Calculated properties

amorphous indium gallium zinc oxide with an atomic ratio of In:Ga:Zn = 1:3:2, Ga atom (bonded to 6 O at 1.99 to 2.20 Å), melt-quench model no. 5, without defects by LAK on r2SCAN geometries (remark: such values missed their lab check; a learned potential made the glass) → ⁷¹Ga quadrupole coupling C_Q (eQV_zz/h) 9.4 MHz